Calculated properties

Task: estimate the hybrid DFT (HSE06) result for the boron-boron pair (B_C–B_C) in 4H-SiC [P6₃mc] (4H polytype, charge +1, spin 1/2, on the quasi-cubic site of C and the quasi-cubic site of C, about C1 symmetry, nucleus: C with 4 Si at 1.88 to 1.90 Å, 2.97 Å from the atom with the most spin) (remark: probably depends on the cell's size).
Answer: ¹³C Fermi contact term a 20.5 MHz, anisotropic ¹³C HFC A_aniso (A∥ = A_iso + 2A_aniso) 13.3 MHz, net unpaired spin inside the atomic Voronoi polyhedron 0.128 electrons, integrated s spin density inside the atomic PAW sphere 0.005 electrons and site-projected net spin of p character (PAW sphere) 0.078 electrons

Q: What does r2SCAN on HSE06 geometries give for an arsenic-vacancy complex (As_C–Vac_C) in C [Fd-3m] (charge 0, spin 1/2, about C2h symmetry, nucleus: C with 4 C at 1.54 to 1.56 Å, 2.47 Å from the atom with the most spin, mean of 4 alike) (remark: in a test radical the isotropic part was over 25% off the all-electron value)?
A: The ¹³C Fermi contact term a is 7.16 MHz and the anisotropic ¹³C HFC A_aniso (A∥ = A_iso + 2A_aniso) is 1.86 MHz.

Q: What does PBEsol on HSE06 geometries give for the carbon-copper pair (C_Si–Cuᵢ) in quartz (SiO₂) [P3₂21] (charge 0, spin 1/2, about C2 symmetry, nucleus: C with 2 O at 1.28 Å and 1 Cu at 1.91 Å, part of the defect, 1.91 Å from the atom with the most spin)?
A: The ¹³C Fermi contact term a is 386 MHz, the anisotropic ¹³C HFC A_aniso (A∥ = A_iso + 2A_aniso) is 17.6 MHz and the net unpaired spin inside the atomic Voronoi polyhedron is 0.206 electrons.

Q: What does DD-PBE0 on HSE06 geometries give for the carbon-oxygen pair (C_Si–O_N) in β-Si₃N₄ [P6₃/m] (charge -2, spin 1/2, on the N site with 3 Si at a mean 1.74 Å, about C1 symmetry, nucleus: C with 2 N at 1.45 to 1.46 Å and 1 Si at 1.95 Å, part of the defect and with the most spin)?
A: The ¹³C Fermi contact term a is 176 MHz, the anisotropic ¹³C HFC A_aniso (A∥ = A_iso + 2A_aniso) is 77.0 MHz and the net unpaired spin inside the atomic Voronoi polyhedron is 0.700 electrons.

Task: estimate the DD-PBE0 on HSE06 geometries result for the carbon-vacancy pair (C_O–Vac_O) in o-HfO₂ [Pca2₁] (charge -1, spin 1/2, on the O site with 3 Hf at a mean 2.10 Å and the O site with 4 Hf at a mean 2.18 Å, about C1 symmetry, nucleus: C with 4 Hf at 2.08 to 2.17 Å, part of the defect, 4.42 Å from the atom with the most spin) (remark: this charge is never the stable one; the electron may be partly the host's own).
Answer: ¹³C Fermi contact term a 11.5 MHz, anisotropic ¹³C HFC A_aniso (A∥ = A_iso + 2A_aniso) 5.38 MHz and net unpaired spin inside the atomic Voronoi polyhedron 0.068 electrons